First-principles data

Within r2SCAN+D3(BJ), C₅H₅ClIN (No. 11) (uniaxial strain ∥ [001]: -2.25%) (remark: doubtful) is found to have an electron effective mass of 2.72 electron masses.
Within HSE06+D3, C₅H₆N₂O₄ (No. 2) (+3% biaxial strain parallel to (010)) is found to have a calculated smallest direct gap of 5.003 eV.
MgMn₃SeTe₃ (No. 38) (with the lattice vectors of MgZn₃SeTe₃) was studied in HSE06, where its largest spin moment on one atom equals 4.530 μB.
Within MACE-MPA-0+D3(BJ) (machine-learned potential), Mo₃Se₈W (No. 6) is found to have a volume of 20 Å³ per atom.